When a (001)-oriented surface of Ag2 F5 Rh1 (Cmcm) (AgF2-terminated, with RhF beneath, from the bulk band edges) is calculated with r2SCAN, the ionization potential is 6.53 eV.

When Tm_{Te} in Mo1 O7 Te1 Zn2 (P2_1) is calculated with r²SCAN with HSE06 band edges, the zero-phonon line for electron capture in charge state 0 is 2.63 eV, the Franck-Condon shift d_FC for capture of an electron by a center of charge 0 is 0.94 eV, the mean phonon energy ħω for electron capture at q = 0 is 49 meV, the lower limit on the Huang–Rhys factor for electron capture by a center of charge 0 is 19.1, the classical barrier for nonradiative electron capture in the 0 charge state is 0.76 eV and the luminescence band maximum for radiative capture of an electron by the defect with charge 0 is 1.69 eV.

We ran r2SCAN on a (103)-oriented surface of La2 O1 Sc2 Sn2 (I4/mmm) (terminated by a half layer of ScO, with Sn beneath) and found that its Δz of surface Sc (positive away from the slab center) is -0.18 Å and its Δz of surface O (positive away from the slab center) is -0.37 Å.

We ran r²SCAN+rVV10 on a (100)-oriented surface of Cd3 Se4 Te1 Zn2 (Imm2) (Cd3 Se4 Te1 Zn2-terminated, with Cd3 Se4 Te1 Zn2 beneath) and found that its tensile surface stress τ averaged over in-plane directions is 0.5 N/m.

When F_{O} in Ca5 Ge3 O11 (P-1) (site 2i at 0.29 0.99 0.1, in the growth that favours it most) is calculated with r²SCAN with HSE06 band edges, the defect formation energy at the valence band maximum (q = +1) is -2.22 eV, the defect formation energy at the valence band maximum (q = 0) is 2.00 eV and the defect formation energy at the valence band maximum (q = -1) is 5.23 eV.

We ran r2SCAN on a (001)-oriented surface of Al1 Ge1 Sr1 Zn2 (Imm2) (Sr-terminated, with Ge beneath and, on the other side, Zn-terminated, with ZnAl beneath) and found that its surface energy averaged over both terminations is 1.07 J/m^2 and its mean direction-averaged surface stress (tensile positive) is 0.1 N/m.

When O_{i} in B2 Ba2 Mg1 O6 (R-3m) is calculated with r²SCAN with HSE06 band edges (remark: further charges may be stable), the trap level E_t − E_v (2-/-) is 2.28 eV and the trap depth E_c − E_t (2-/-) is 4.32 eV.

We ran r²SCAN with HSE06 band edges on F on O's site in Ba4Ta2O9 (P63/m) (site 6h at 0.47 0.05 0.25, in the growth that favours it most) and found that its formation energy with the Fermi level at midgap is -0.35 eV.

When H_{i} in K2 S2 Se1 Th1 (C2/m) (in the growth that favours it most) is calculated with r²SCAN+rVV10 with HSE06 band edges, the formation energy with the Fermi level at midgap is 1.60 eV.

We ran r²SCAN+U on a (01-15)-oriented surface of Mn3 O7 Zn1 (R-3) (O-terminated, with O, Zn, O (out of MnO2), MnO (out of MnO2), Mn, O and MnO beneath, from the bulk band edges) and found that its CBM depth below vacuum is 5.68 eV.

When the As_{Ga}-Se_{As} complex in gallium arsenide is calculated with HSE06 (remark: at or just beyond a band edge in HSE06), the trap level E_t − E_v (-/+) is 1.41 eV and the trap depth E_c − E_t (-/+) is -0.06 eV.

We ran r²SCAN+rVV10 with HSE06 band edges on Zr_{In} in indium arsenide (remark: further charges may be stable) and found that its trap level E_t − E_v (0/+) is 0.42 eV and its trap depth E_c − E_t (0/+) is 0.00 eV.

When the (01-15) surface of Ba2La2CoTe2O12 (R-3) (ending in LaO2 over Ba, from the bulk band edges) is calculated with HSE06, the CBM depth below vacuum is 1.41 eV.

We ran r²SCAN+rVV10 with HSE06 band edges on F_{O} in Au2 O7 Se2 (Pba2) (site 2a at 0 0 0.69) (remark: further charges may be stable) and found that its trap level E_t − E_v (0/+) is 1.64 eV, its trap depth E_c − E_t (0/+) is 1.36 eV, its trap level E_t − E_v (-/0) is 2.38 eV and its trap depth E_c − E_t (-/0) is 0.62 eV.

When Al_{Mg} in Bi2 Ca1 Mg2 (P-3m1) (in the growth that favours it most) is calculated with r²SCAN+rVV10 with HSE06 band edges, the formation energy with the Fermi level at midgap is 0.62 eV.

We ran r2SCAN on a (010)-oriented surface of N4 Ti6 Zn1 (Cmcm) (terminated by 2 Ti, with Zn beneath) and found that its tensile surface stress τ averaged over in-plane directions is 0.6 N/m.

When a (20-1)-oriented surface of Cu2 O14 Sr9 Zn4 (C2/m) (O-terminated, with O and Sr beneath) is calculated with r2SCAN, the occupied surface-state energy relative to the VBM is 1.09 eV, the depth of empty surface states below the conduction band minimum is 0.54 eV and the tensile surface stress τ averaged over in-plane directions is -1.2 N/m.

We ran r²SCAN+rVV10 on Sr2P (R-3m) and found that its volume is 40.7 Å³ per atom.

We ran r²SCAN+rVV10 with HSE06 band edges on interstitial H in Cu2HgSiTe3S (Cm) (in the growth that favours it most) and found that its defect formation energy at the valence band maximum (q = +1) is 1.17 eV and its defect formation energy at the valence band maximum (q = -1) is 2.08 eV.

We ran r2SCAN on Ca on Hf's site next to S on O's site in monoclinic HfO2 (P21/c) (remark: the host may rearrange around Ca_Hf–S_O(+6); Ca_Hf–S_O(+6) may not be converged; the host may rearrange around Ca_Hf(0); the host may rearrange around S_O(+6); S_O(+6) may not be converged) and found that its pairing energy for Ca_{Hf}^× + S_{O}^•••••• → (Ca_{Hf}-S_{O})^•••••• (> 0 is attractive) is 1.81 eV.

When a (001)-oriented surface of Ag2 Mg1 Se4 Ti1 (I-4) (terminated by a half layer of AgMg, with 2 Se beneath, from the bulk band edges) is calculated with HSE06, the CBM depth below vacuum is 4.89 eV.

We ran r²SCAN+rVV10 with HSE06 band edges on Na_{K} in K1 Na1 Te1 (Pnma) and found that its trap level E_t − E_v (0/+) is 0.17 eV and its trap depth E_c − E_t (0/+) is 2.72 eV.

We ran r2SCAN on Al1 As8 Ga7 (F-43m) and found that its theoretical bandgap is 1.08 eV.

When a (010)-oriented surface of Cd1 Cu2 S1 Se3 Sn1 (Cm) (terminated by a half layer of Cu2Se2, with CdSnSeS beneath) is calculated with r2SCAN, the surface energy is 0.52 J/m^2.